Simulation summary

InGa2P3 (P3m1), +0.5% biaxial strain in the (0001) plane
functional: DFT (PBEsol)
mh* (harmonic average over directions): 0.189 mₑ
elastic strain energy: 0.495 meV atom⁻¹
⟨σ∥⟩ (tension positive): 0.822 GPa

Al2PAs (#160)
functional: DFT (PBEsol)
mh* (harmonic average over directions): 0.278 mₑ
Hill shear modulus: 42.48 GPa
Young's modulus (Voigt–Reuss–Hill average): 108.1 GPa
elastic stiffness coefficient c11: 144.2 GPa
elastic stiffness coefficient c12: 51.21 GPa

Al2Ga2InAs5 (#44)
functional: DFT-LDA
remark: doubtful: the gap is so narrow that the bands may be inverted
mh* (harmonic average over directions): 0.326 mₑ

Ga2InN3 (#119), ε = +2% along [001], all other strain components zero
functional: DFT (PBEsol)
mh* (harmonic average over directions): 0.179 mₑ
elastic strain energy: 3.513 meV atom⁻¹
axial stress under uniaxial loading (tensile positive): 4.644 GPa

GaInBN3 (P3m1)
functional: r2SCAN meta-GGA
mh* (harmonic average over directions): 0.471 mₑ

zinc phosphide (#206)
functional: DFT (PBE)
remark: doubtful: the gap is so narrow that the bands may be inverted
mh* (harmonic average over directions): 0.200 mₑ

CsO3Cl (#31)
functional: MS2
remark: doubtful
mh* (harmonic average over directions): 7.180 mₑ

GeSi3O8 (#143), ε = +1.6% along [0001], all other strain components zero
functional: PBE+D3(BJ)
mh* (harmonic average over directions): 1.931 mₑ

Zn3MgO4 (#156), -2% (0001) biaxial strain
functional: DFT-LDA
mh* (harmonic average over directions): 0.633 mₑ
elastic strain energy: 6.699 meV atom⁻¹
⟨σ∥⟩ (tension positive): -4.636 GPa

Ti3HfO8 (#8), -1% (100) biaxial strain
functional: GFN1-xTB (tight binding)
remark: doubtful
mh* (harmonic average over directions): 3.632 mₑ

Al2GaInO6 (#146), under an applied pressure of 2.5 GPa
functional: WC
mh* (harmonic average over directions): 1.740 mₑ

InGaS2 (P-6m2)
functional: DFT-LDA
mh* (harmonic average over directions): 0.305 mₑ